Computed values

| Crystal | Symmetry | System | Functional | Theoretical lowest direct bandgap [eV] |
|---|---|---|---|---|
| (001) CsAgTeS3 surface | P21/c, No. 14 | 12.2 Å film | LDA | 0.322 |